Compound & Symmetry & Functional & Γ-point frequency of the computational cell's topmost phonon branch [cm-1] \\
\hline
rubidium gallium bromide RbGaBr3 & C2/m, monoclinic & PET-OMat-S (machine-learned potential) & 295.8 \\
barium magnesium cadmium antimonide BaMgCdSb2 & F222, orthorhombic & HSEsol & 244.1 \\